CdHfTiO5 in Cmc21; DFT-HSE06; computed band-gap energy 4.66 eV
ScAu, (110) surface slab, approximately 14 Å thick; MS-PBEl; density of states within about 0.2 eV of the Fermi energy 0.759 states/eV per atom
ZrNbMn2 in P4/mmm; MACE-MPA-0 (machine-learned potential); mean atomic volume 15.4 Å^3/atom
Ni2In3 in P-3m1, ruthenium-on-indium substitution (11-fold site), on 1 of 18 sublattice sites; DFT-HSE06; density of states within about 0.4 eV of the Fermi energy 0.333 states/eV per atom
MnReAl in I4mm; MACE-MPA-0 (machine-learned potential); mean atomic volume 13.0 Å^3/atom
LaRuPdSi2 in I-4m2, yttrium-on-lanthanum substitution, on 1 of 9 sublattice sites; DFT-r2SCAN; energy of substitution -0.21 eV
W2CoPt in I4/mmm, (100) face, d_slab = 3.8 Å; r²SCAN+rVV10; E_vac − EF 4.72 eV
Hf2SnS4Se2 in P-3m1; r²SCAN+D3(BJ); unit-cell edge length a 3.695 Å; c-axis length 18.07 Å
La2GeI2 in R-3m, sheet, 1 layer; r²SCAN+D3(BJ)-ATM; electron band mass 0.31 m_0
Ba2Mg4Sn3Sb in P-4m2, silicon-on-antimony substitution, on 1 of 4 sublattice sites; DFT-HSE06 (remark: doubtful: it includes the strain energy of another functional's geometry); energy of substitution 1.22 eV
ordered SrMgSi0.5Ge0.5 in P4mm, neutral strontium vacancy (next to 4 Ge, 4 Mg and 1 Si), 24-atom cell, chemical potentials of the pure elements; AM05 (remark: doubtful: it includes the strain energy of another functional's geometry); formation enthalpy 2.51 eV
Mo3S2Se4, 2D sheet; SG4 (remark: doubtful); E_vac − E_CBM 3.46 eV